DFT-HSE06 predicts that a Ge vacancy near the SiO2/relaxed Si0.25Ge0.75(001) interface (4.7 Å into the Si0.25Ge0.75 from interface 2, at a site bonded to 3 Ge + 1 Si) (remark: one site in one model; shallow levels aren't counted; includes a wider rearrangement of the stack; a broken-symmetry spin state) has a lowest-energy charge state with the Fermi level at the Si0.25Ge0.75 valence band edge of 0.00 e and a q (EF at Si0.25Ge0.75 CBM) of -2 e.